Crystal; Space group; Case; Theory; Remark; Result
InGaSe2; P3m1; at 1.5 GPa; r2SCAN+D3(BJ); -; calculated band gap 0.9 eV
ZnZrO3; R-3; -; PET-OMat-S (machine-learned potential); -; "shear modulus (Hill average) 30.39 GPa; Young's modulus (Hill average) 85.32 GPa; elastic constant C11 269.9 GPa; elastic constant C12 154.5 GPa; elastic constant C13 82.02 GPa; elastic constant C33 196.6 GPa"
RbCaAs; P4/nmm; -; r2SCAN; -; energy of formation -1.0 eV/atom
Al4 Cu1 Ir1; P4/mcc, No. 124; -; PET-MAD-S 1.6 (machine-learned potential); -; lowest optical phonon at the zone centre (negative if imaginary) -46.20 cm⁻¹
O4 Rb4 Ru1; C2/m, No. 12; +2.25% shear strain between [100] and [010]; r2SCAN; -; net moment 0.2 μB/atom
Ge2 Hg2 P3 Sb1; C2, No. 5; -; r2SCAN; doubtful; mean distance from the Hg site to its 4 nearest neighbours 2.621 Å
Mg2TiO4; C2/m; -; LDA+U; -; calculated smallest direct gap 3.104 eV
Ni1 Pt2 W1; I-4m2, No. 119; -; r2SCAN; -; "density 18.60 g/cm³; mean distance to the nearest neighbour 2.679 Å; lattice constant a 3.788 Å; lattice constant c 7.872 Å; mean distance from the W site to its 12 nearest neighbours 2.714 Å"